Within DFT (r2SCAN), La₂CoCuO₆ (#148) (remark: doubtful) is found to have a theoretical electronic band gap of 0.28 eV.